Calculated properties

compound & symmetry & system & functional & remark & energy of substitution [eV] \\
\hline
Hf3Zr4CN6 & P1 & O substituting for N (site 1 of 6), 1 in 12 & mBEEF & doubtful: it includes the strain energy of another functional's geometry & -1.31 \\